First-principles data

| Compound | System | Functional | Remark | Result |
|---|---|---|---|---|
| pristine Cu(100) | reaction Ru(EtCp)2 → C14H17Ru* + H* (by C-H scission; Ru(EtCp)2 = bis(ethylcyclopentadienyl)ruthenium), 10 Pa gas pressure, 1.01 nm² cell | transition-state theory on r2SCAN+rVV10 | this method missed its lab check on sticking probabilities; crowded by its periodic images | activation energy of the reaction from the adsorbed state, from the local Arrhenius slope at 250 °C 0.91 eV; log₁₀ of the Arrhenius prefactor for the surface reaction starting from the adsorbed state, in s⁻¹, at 250 °C 12.5; log10 of the rate constant from the adsorbed state in s⁻¹ at 250 °C 3.8 |
| pristine W(110) | reaction HfI4 → HfI3* + I* at a full inhibitor layer of aniline (bound by aniline → C6H6N* + ½ H2; 2.7 per nm²), less one molecule per cell,, 10 Pa gas pressure, 1.48 nm² cell | transition-state theory on r2SCAN+rVV10 | not checked against measurements; with estimated vibrations | activation energy of the reaction from the adsorbed state, from the local Arrhenius slope at 250 °C 0.75 eV; log₁₀ of the Arrhenius prefactor for the surface reaction starting from the adsorbed state, in s⁻¹, at 250 °C 13.1; log10 of the rate constant from the adsorbed state in s⁻¹ at 250 °C 5.9; log10 of the reaction probability per impingement at T = 250 °C 0.0 |
| a-HfO2 surface covered with fluorine at 6.7 atoms/nm² | reaction [C2H6N]* + MoCl5 → Cl* + [C2H6N]MoCl4 at a full inhibitor layer of (dimethylamino)trimethylsilane (bound by SiMe3(NMe2) + F* → C2H6N* + SiC3H9F; 2.5 per nm²), 10 Pa gas pressure, 1.19 nm² cell | transition-state theory on optB88-vdW//r2SCAN+rVV10 | not checked against measurements; an unconfirmed saddle; one patch of a glass that a learned potential made; the slab has a lower form; with estimated vibrations | activation energy of the reaction from the adsorbed state, from the local Arrhenius slope at 400 °C 0.91 eV; log10 of the rate constant from the adsorbed state in s⁻¹ at 400 °C 4.3; log10 of the reaction probability per impingement at T = 400 °C -5.3 |
| clean (100)-oriented TiN surface | reaction Ru(tmm)(CO)3 → Ru(tmm)(CO)2* + CO* (Ru(tmm)(CO)3 = tricarbonyl(trimethylenemethane)ruthenium) at a full inhibitor layer of p-toluidine (bound by toluidine → C7H8N* + ½ H2; 5.6 per nm²), less one molecule per cell,, 10 Pa gas pressure, 1.78 nm² cell | transition-state theory on optB88-vdW//r2SCAN+rVV10 | not checked against measurements; from a constrained structure, not a true saddle; its electronic state is in doubt; with estimated vibrations | activation energy of the reaction from the adsorbed state, from the local Arrhenius slope at 250 °C 4.94 eV; log10 of the rate constant from the adsorbed state in s⁻¹ at 250 °C -36.3 |
| SiOCH, modeled as methylated amorphous SiO2 with 2.8 Si-CH3 and 1.4 OH per nm² | reaction O-H* + Cu(dmap)2 → O-Cu(dmap)* + Hdmap (Cu(dmap)2 = bis(1-dimethylamino-2-propoxo)copper) at a full inhibitor layer of (dimethylamino)trimethylsilane (bound by SiMe3(NMe2) + H* → SiC3H9* + C2H7N; 0.7 per nm²), 10 Pa gas pressure, 1.45 nm² cell | transition-state theory on HSE06-D3(BJ)//r2SCAN+rVV10 | not checked against measurements; one patch of a glass that a learned potential made; the slab may have a lower form; with estimated vibrations | activation energy of the reaction from the adsorbed state, from the local Arrhenius slope at 250 °C 0.59 eV; log10 of the rate constant from the adsorbed state in s⁻¹ at 250 °C 6.7; log10 of the back-reaction rate constant in s⁻¹ at 250 °C 10.5; Arrhenius activation energy for desorption of the gaseous product at 250 °C 0.96 eV; decadic logarithm of the rate constant for release of the gaseous product from the surface in s⁻¹ at 250 °C 10.1; log10 of the reaction probability per impingement at T = 250 °C -4.6 |
| pristine Ru(0001) | reaction Co(CO)3(NO) → Co(CO)2(NO)* + CO*, 10 Pa gas pressure, 1.01 nm² cell | transition-state theory on optB88-vdW//r2SCAN+rVV10 | r2SCAN+rVV10 missed its lab check on sticking probabilities; the saddle may be that of another motion | activation energy of the reaction from the adsorbed state, from the local Arrhenius slope at 250 °C 0.09 eV; log10 of the rate constant from the adsorbed state in s⁻¹ at 250 °C 12.6; log10 of the back-reaction rate constant in s⁻¹ at 250 °C 9.6; log10 of the gross forward rate per site in s⁻¹ at 250 °C, not corrected for the reverse reaction 4.2 |